Compound  System  Method  Remark  Result
gas-phase reaction NbH5 + NH3 → NbH4(NH2) + H2  -  ωB97M(2)//PBE0-D3(BJ)  not checked against measurements  ΔH(298 K) of reaction -147.2 kJ mol⁻¹
gas-phase reaction BiH2(tBu) → BiH + isobutane  -  ωB97M(2)//PBE0-D3(BJ)  not checked against measurements; spin-orbit coupling is treated only roughly  ΔH(298 K) of reaction -20.2 kJ mol⁻¹
gas-phase addition MoO2(acac)2 + H2 → Mo(acac)2(OH)2  acac: acetylacetonate  PW6B95-D3(BJ)//ωB97X-D3(BJ) (ωB97X-V for some structures)  not checked against measurements  molar reaction enthalpy Δ_rH at T = 298 K -37.1 kJ mol⁻¹
gas-phase reaction CH3CHNH → CH2CHNH + H  -  r2SCAN+rVV10//PBE0-D3(BJ)  not checked against measurements  enthalpy change for the reaction at 298 K 359.1 kJ mol⁻¹
addition MoO2Cl2(g) + Si2H6(g) → MoO(SiH3O)(SiH3)Cl2(g)  -  CCSD(T)//ωB97X-D3(BJ)  not checked against measurements  molar reaction enthalpy Δ_rH at T = 298 K -49.8 kJ mol⁻¹
gas-phase reaction MnCp2 + NH3 → MnCp(NH2) + CpH  -  ωB97M-V//PBE0-D3(BJ)  not checked against measurements; a ground state's spin is unsure  ΔH(298 K) of reaction 79.9 kJ mol⁻¹; reaction free energy at 298 K and 1 bar 75 kJ mol⁻¹; reaction free energy at 500 K and 1 bar 71 kJ mol⁻¹; reaction free energy at 700 K and 1 bar 66 kJ mol⁻¹
SiH2Cl2 + AlI3 → SiH2ClI + AlClI2 (gas-phase ligand exchange)  -  PW6B95-D3(BJ)//ωB97X-D3(BJ)  not checked against measurements  molar reaction enthalpy Δ_rH at T = 298 K 7.8 kJ mol⁻¹
the gas-phase reaction Sc(Me-amd)Cp2 → ScHCp2 + CH3NC(CH3)NCH2  Me-amd: N,N'-dimethylacetamidinate  r2SCAN-D4//PBE0-D3(BJ)  not checked against measurements  enthalpy change for the reaction at 298 K 334.7 kJ mol⁻¹